First-principles data

At the r²SCAN level, BaAl₂Zn₂ (I4/mmm) shows a K0 of 53 GPa.
At the HSE level, dicobalt silicide (Fm3̄m) ((001) biaxial strain, ε = +1%) (remark: without LO-TO splitting) shows a highest-frequency Γ mode without LO–TO splitting of 440 cm-1.
According to HISS+SOC, AgAuZnSiSe₄ (I4̄) has an atomic volume of 23.8 A^3/atom.
At the r²SCAN level, Sc₄Ga₇Si (Cm) shows a theoretical density of 5.325 g/cm^3, a nearest-neighbor distance averaged over all atoms of 2.744 Å, a lattice constant a of 8.247 Å, a unit-cell parameter b of 7.554 Å, a lattice constant c of 7.269 Å and a β angle of the conventional unit cell of 106.6 degrees.